First-principles data

F_O in amorphous In-Ga-Zn-O (In:Ga:Zn = 2:3:1), Fermi level at the conduction band minimum, against ½F2 and ½O2 by r2SCAN (remark: a learned potential made the glass; not checked against measurements) → standard deviation over sites of the formation energy (charge +1) 0.40 eV
H_i in a-In-Zn-O (In:Zn = 1:5), Fermi level at the conduction band minimum, against ½H2 by r2SCAN (remark: a learned potential made the glass; not checked against measurements; some of its traps are shallow in r2SCAN, and may ionise in a larger cell) → standard deviation over sites of the formation energy (charge -1) 0.34 eV
interstitial O in amorphous Ga-Zn oxide (Ga:Zn = 1:1), Fermi level at the conduction band minimum, against ½O2 by HSE06 (relaxed in HSE06) (remark: a learned potential made the glass; not checked against measurements, and a related check on crystals missed) → standard deviation over sites of the formation energy (charge 0) 0.18 eV, standard deviation over sites of the formation energy (charge -1) 0.30 eV, standard deviation over sites of the formation energy (charge -2) 0.44 eV
H_i in a-In-Si-O (In:Si = 14:1), Fermi level at the conduction band minimum, against ½H2 by HSE06 (relaxed in HSE06) (remark: a learned potential made the glass; not checked against measurements) → standard deviation over sites of the formation energy (charge +1) 0.16 eV, standard deviation over sites of the formation energy (charge -1, counting only the hydride at -1) 0.30 eV
V_O filled by one H in amorphous In-Ti-O, In:Ti = 5:1, Fermi level at the conduction band minimum, against ½O2 and ½H2 by r2SCAN (remark: a learned potential made the glass; not checked against measurements; single trapped electrons weren't searched, and may be lower in hybrids; some of its traps are shallow in r2SCAN, and may ionise in a larger cell; at some sites another trap is over 1 eV lower) → standard deviation over sites of the formation energy (charge -1) 0.75 eV
Cl_i in a-In-Zn-O (In:Zn = 1:3), Fermi level at the conduction band minimum, against ½Cl2 by r2SCAN (remark: a learned potential made the glass; not checked against measurements) → standard deviation over sites of the formation energy (charge -1) 0.25 eV
H_i in a-In-Y-O (In:Y = 5:1), Fermi level at the conduction band minimum, against ½H2 by HSE06 (remark: a learned potential made the glass; not checked against measurements; some of its traps are shallow in r2SCAN, and may ionise in a larger cell) → standard deviation over sites of the formation energy (charge -1) 0.32 eV